First-principles data

Task: estimate the HSE06 result for $\mathrm{Ru_{B}}$ in Al$_{7}$BN$_{8}$ (space group Cm, no. 8) (ordered phase of the alloy).
Answer: zero-phonon energy for hole capture at a centre of charge -1 2.80 eV, lattice relaxation energy for hole capture by the -1 charge state 0.74 eV, avg. phonon energy (h⁺ capture at q = -1) 78 meV, lower bound on the Huang–Rhys factor S for hole capture in charge state -1 9.6, classical energy barrier for hole capture by multiphonon emission at charge -1 1.43 eV and peak emission energy E$_{em}$ for hole capture at charge -1 (if radiative) 2.06 eV

Task: estimate the DD-RSH-CAM result for $\mathrm{Sc_{W}}$ in 2H-tungsten(IV) selenide (remark: this method missed its lab check on levels).
Answer: ZPL of the conduction-band-to-defect transition (initial charge state 0) 1.09 eV, lattice relaxation energy for electron capture by the 0 charge state 0.02 eV, PL band maximum ħω_max for radiative capture of a CBM electron in charge state 0 1.07 eV and photoluminescence linewidth at 300 K for recombination of a conduction-band electron with the defect in charge state 0 0.08 eV

Task: estimate the DD-RSH-CAM result for $\mathrm{Nb_{Ga}}$ in corundum-type gallia.
Answer: zero-phonon energy for hole capture at a centre of charge +1 4.49 eV, lattice relaxation energy for hole capture by the +1 charge state 1.21 eV, avg. phonon energy (h⁺ capture at q = +1) 79 meV, lower bound on the Huang–Rhys factor S for hole capture in charge state +1 15.3, classical energy barrier for hole capture by multiphonon emission at charge +1 2.23 eV and peak emission energy E$_{em}$ for hole capture at charge +1 (if radiative) 3.28 eV

Task: estimate the r2SCAN+rVV10 with HSE06 band edges result for Mg on W's site in 2H-WS2 (space group P63/mmc).
Answer: zero-phonon energy for hole capture at a centre of charge -2 0.95 eV, lattice relaxation energy for hole capture by the -2 charge state 0.04 eV and emission FWHM at 300 K for hole capture in charge state -2 0.11 eV

Q: What does DD-RSH-CAM give for $\mathrm{Sn_{Y}}$ in cubic yttrium(III) oxide (space group Ia$\bar{3}$, no. 206) (at the 8a Wyckoff position with 6 O nearest neighbours, average distance 2.28 Å) (remark: a charge may not be stable; the carriers may be the host's own; this method missed its lab check on levels)?
A: The zero-phonon energy for hole capture at a centre of charge -2 is 6.33 eV, the lattice relaxation energy for hole capture by the -2 charge state is 1.38 eV, the avg. phonon energy (h⁺ capture at q = -2) is 44 meV, the lower bound on the Huang–Rhys factor S for hole capture in charge state -2 is 31.4, the classical energy barrier for hole capture by multiphonon emission at charge -2 is 4.47 eV and the peak emission energy E$_{em}$ for hole capture at charge -2 (if radiative) is 4.96 eV.

Task: estimate the HSE06 result for $\mathrm{Na_{Ga}}$ in ordered Ga$_{0.125}$Al$_{0.875}$N (space group Cm, no. 8) (ordered phase of the alloy).
Answer: ZPL of the conduction-band-to-defect transition (initial charge state -1) 3.39 eV, lattice relaxation energy for electron capture by the -1 charge state 0.74 eV, mean phonon energy ħω for electron capture at q = -1 76 meV, lower-bound estimate of the Huang–Rhys parameter S for electron trapping in charge state -1 9.7, classical NMP barrier (e⁻ capture, initial charge state -1) 2.38 eV and PL band maximum ħω_max for radiative capture of a CBM electron in charge state -1 2.65 eV

Task: estimate the r2SCAN with HSE06 band edges result for $\mathrm{B_{S}}$ in hawleyite (cadmium(II) sulfide).
Answer: ZPL of the conduction-band-to-defect transition (initial charge state +2) 1.09 eV, lattice relaxation energy for electron capture by the +2 charge state 0.98 eV, mean phonon energy ħω for electron capture at q = +2 22 meV, lower-bound estimate of the Huang–Rhys parameter S for electron trapping in charge state +2 45.3 and classical NMP barrier (e⁻ capture, initial charge state +2) 0.00 eV

Q: What does r2SCAN with HSE06 band edges give for $\mathrm{Pb_{Hf}}$ in m-hafnium dioxide?
A: The zero-phonon energy for hole capture at a centre of charge -2 is 2.97 eV, the lattice relaxation energy for hole capture by the -2 charge state is 0.81 eV, the avg. phonon energy (h⁺ capture at q = -2) is 65 meV, the lower bound on the Huang–Rhys factor S for hole capture in charge state -2 is 12.5, the classical energy barrier for hole capture by multiphonon emission at charge -2 is 1.46 eV and the emission FWHM at 300 K for hole capture in charge state -2 is 0.58 eV.

Task: estimate the DD-RSH-CAM result for Nb on B's site in h-BN (space group P63/mmc).
Answer: zero-phonon energy for hole capture at a centre of charge 0 3.43 eV, lattice relaxation energy for hole capture by the 0 charge state 0.50 eV, avg. phonon energy (h⁺ capture at q = 0) 122 meV, lower bound on the Huang–Rhys factor S for hole capture in charge state 0 4.1, classical energy barrier for hole capture by multiphonon emission at charge 0 4.27 eV and peak emission energy E$_{em}$ for hole capture at charge 0 (if radiative) 2.93 eV

Task: estimate the r2SCAN with HSE06 band edges result for $\mathrm{Hf_{C}}$ in carbon (space group Fd$\bar{3}$m, no. 227).
Answer: ZPL of the conduction-band-to-defect transition (initial charge state +1) 4.57 eV, lattice relaxation energy for electron capture by the +1 charge state 0.30 eV, mean phonon energy ħω for electron capture at q = +1 93 meV, lower-bound estimate of the Huang–Rhys parameter S for electron trapping in charge state +1 3.2, classical NMP barrier (e⁻ capture, initial charge state +1) 15.18 eV and photoluminescence linewidth at 300 K for recombination of a conduction-band electron with the defect in charge state +1 0.41 eV

Q: What does HSE06 give for $\mathrm{Fe_{i}}$ in sapphire (aluminium oxide) (remark: a lower state may be missing; this method missed its lab check on levels)?
A: The ZPL of the conduction-band-to-defect transition (initial charge state +3) is 6.18 eV, the lattice relaxation energy for electron capture by the +3 charge state is 1.14 eV, the mean phonon energy ħω for electron capture at q = +3 is 92 meV, the lower-bound estimate of the Huang–Rhys parameter S for electron trapping in charge state +3 is 12.4, the classical NMP barrier (e⁻ capture, initial charge state +3) is 5.59 eV and the PL band maximum ħω_max for radiative capture of a CBM electron in charge state +3 is 5.04 eV.

Task: estimate the HSE06 result for $\mathrm{Mg_{Nb}}$ in B-niobia (space group C2/c, no. 15) (remark: a charge may not be stable).
Answer: ZPL of the conduction-band-to-defect transition (initial charge state -2) 2.73 eV, lattice relaxation energy for electron capture by the -2 charge state 1.93 eV, mean phonon energy ħω for electron capture at q = -2 56 meV, lower-bound estimate of the Huang–Rhys parameter S for electron trapping in charge state -2 34.6 and classical NMP barrier (e⁻ capture, initial charge state -2) 0.08 eV

Q: What does r2SCAN with HSE06 band edges give for $\mathrm{Cr_{i}}$ in tetraboron carbide (space group Cm, no. 8) (remark: a lower state may be missing)?
A: The ZPL of the conduction-band-to-defect transition (initial charge state +1) is 2.11 eV, the lattice relaxation energy for electron capture by the +1 charge state is 0.17 eV, the mean phonon energy ħω for electron capture at q = +1 is 83 meV, the lower-bound estimate of the Huang–Rhys parameter S for electron trapping in charge state +1 is 2.0, the classical NMP barrier (e⁻ capture, initial charge state +1) is 5.67 eV and the photoluminescence linewidth at 300 K for recombination of a conduction-band electron with the defect in charge state +1 is 0.29 eV.

Q: What does DD-RSH-CAM give for $\mathrm{Cd_{In}}$ in IGZO (space group R3m, no. 160) (remark: may be too shallow; this method missed its lab check on levels)?
A: The ZPL of the conduction-band-to-defect transition (initial charge state 0) is 2.62 eV, the lattice relaxation energy for electron capture by the 0 charge state is 1.18 eV, the mean phonon energy ħω for electron capture at q = 0 is 42 meV, the lower-bound estimate of the Huang–Rhys parameter S for electron trapping in charge state 0 is 28.0, the classical NMP barrier (e⁻ capture, initial charge state 0) is 0.44 eV and the PL band maximum ħω_max for radiative capture of a CBM electron in charge state 0 is 1.44 eV.

Task: estimate the r2SCAN with HSE06 band edges result for Re on In's site in bixbyite In2O3 (space group Ia-3) (on the 24d site with 6 O neighbours at a mean 2.19 Å) (remark: a lower state may be missing).
Answer: zero-phonon energy for hole capture at a centre of charge +2 1.51 eV, lattice relaxation energy for hole capture by the +2 charge state 0.87 eV, avg. phonon energy (h⁺ capture at q = +2) 65 meV, lower bound on the Huang–Rhys factor S for hole capture in charge state +2 13.3, classical energy barrier for hole capture by multiphonon emission at charge +2 0.12 eV and emission FWHM at 300 K for hole capture in charge state +2 0.61 eV

Q: What does HSE06 give for Re on Zn's site in ZnTe (space group F-43m) (remark: a charge may not be stable)?
A: The zero-phonon energy for hole capture at a centre of charge -1 is 1.98 eV, the lattice relaxation energy for hole capture by the -1 charge state is 0.18 eV, the avg. phonon energy (h⁺ capture at q = -1) is 18 meV, the lower bound on the Huang–Rhys factor S for hole capture in charge state -1 is 10.3, the classical energy barrier for hole capture by multiphonon emission at charge -1 is 4.41 eV and the peak emission energy E$_{em}$ for hole capture at charge -1 (if radiative) is 1.80 eV.

Q: What does HSE06 give for $\mathrm{Ni_{Ba}}$ in tetragonal barium titanium oxide (space group P4mm, no. 99) (remark: the perfect host is probably unstable at 0 K; this method missed its lab check on levels)?
A: The ZPL of the conduction-band-to-defect transition (initial charge state +1) is 2.08 eV, the lattice relaxation energy for electron capture by the +1 charge state is 1.51 eV, the mean phonon energy ħω for electron capture at q = +1 is 73 meV, the lower-bound estimate of the Huang–Rhys parameter S for electron trapping in charge state +1 is 20.7 and the classical NMP barrier (e⁻ capture, initial charge state +1) is 0.05 eV.

Task: estimate the DD-RSH-CAM result for Cr on Zr's site in HfZrO4 (space group P-1) (an ordered alloy) (remark: this method missed its lab check on levels).
Answer: zero-phonon energy for hole capture at a centre of charge -2 5.00 eV, lattice relaxation energy for hole capture by the -2 charge state 2.26 eV, avg. phonon energy (h⁺ capture at q = -2) 50 meV, lower bound on the Huang–Rhys factor S for hole capture in charge state -2 45.5, classical energy barrier for hole capture by multiphonon emission at charge -2 0.82 eV and peak emission energy E$_{em}$ for hole capture at charge -2 (if radiative) 2.73 eV

Q: What does HSE06 give for Mg on Ta's site in Ta3N5 (space group Cmcm) (on the 8f site with 6 N neighbours at a mean 2.09 Å)?
A: The ZPL of the conduction-band-to-defect transition (initial charge state +1) is 1.19 eV, the lattice relaxation energy for electron capture by the +1 charge state is 0.84 eV, the mean phonon energy ħω for electron capture at q = +1 is 104 meV and the classical NMP barrier (e⁻ capture, initial charge state +1) is 0.04 eV.

Task: estimate the r2SCAN with HSE06 band edges result for $\mathrm{Mo_{Al}}$ in Y$_{3}$Al$_{5}$O$_{12}$ garnet (at the 16a Wyckoff position with 6 O nearest neighbours, average distance 1.92 Å).
Answer: ZPL of the conduction-band-to-defect transition (initial charge state +2) 3.57 eV, lattice relaxation energy for electron capture by the +2 charge state 0.98 eV, mean phonon energy ħω for electron capture at q = +2 86 meV, lower-bound estimate of the Huang–Rhys parameter S for electron trapping in charge state +2 11.4, classical NMP barrier (e⁻ capture, initial charge state +2) 1.70 eV and photoluminescence linewidth at 300 K for recombination of a conduction-band electron with the defect in charge state +2 0.71 eV

Q: What does HSE06 give for $\mathrm{Mn_{i}}$ in sinoite (disilicon dinitride oxide) (remark: a lower state may be missing; this method missed its lab check on levels)?
A: The zero-phonon energy for hole capture at a centre of charge +1 is 3.53 eV, the lattice relaxation energy for hole capture by the +1 charge state is 0.89 eV, the avg. phonon energy (h⁺ capture at q = +1) is 75 meV, the classical energy barrier for hole capture by multiphonon emission at charge +1 is 1.95 eV, the peak emission energy E$_{em}$ for hole capture at charge +1 (if radiative) is 2.63 eV and the emission FWHM at 300 K for hole capture in charge state +1 is 0.64 eV.

Task: estimate the HSE06 result for $\mathrm{Mo_{i}}$ in zinc-blende aluminium antimonide (remark: a lower state may be missing; this method missed its lab check on levels).
Answer: ZPL of the conduction-band-to-defect transition (initial charge state +1) 1.23 eV, lattice relaxation energy for electron capture by the +1 charge state 0.13 eV, mean phonon energy ħω for electron capture at q = +1 31 meV, lower-bound estimate of the Huang–Rhys parameter S for electron trapping in charge state +1 4.4, classical NMP barrier (e⁻ capture, initial charge state +1) 2.22 eV and PL band maximum ħω_max for radiative capture of a CBM electron in charge state +1 1.09 eV

Q: What does r2SCAN with HSE06 band edges give for $\mathrm{Br_{Ge}}$ in zinc-blende Ge$_{0.5}$Si$_{0.5}$ (remark: a lower state may be missing)?
A: The zero-phonon energy for hole capture at a centre of charge 0 is 0.71 eV, the lattice relaxation energy for hole capture by the 0 charge state is 0.22 eV, the avg. phonon energy (h⁺ capture at q = 0) is 19 meV, the lower bound on the Huang–Rhys factor S for hole capture in charge state 0 is 11.3, the classical energy barrier for hole capture by multiphonon emission at charge 0 is 0.28 eV and the emission FWHM at 300 K for hole capture in charge state 0 is 0.25 eV.

Q: What does HSE06 give for Bi at the Al position in CuAu-ordered Ga0.5Al0.5As (space group P-4m2) (chemically ordered alloy)?
A: The zero-phonon energy for hole capture at a centre of charge 0 is 0.98 eV, the lattice relaxation energy for hole capture by the 0 charge state is 0.13 eV, the avg. phonon energy (h⁺ capture at q = 0) is 31 meV, the lower bound on the Huang–Rhys factor S for hole capture in charge state 0 is 4.1, the classical energy barrier for hole capture by multiphonon emission at charge 0 is 1.43 eV and the peak emission energy E$_{em}$ for hole capture at charge 0 (if radiative) is 0.85 eV.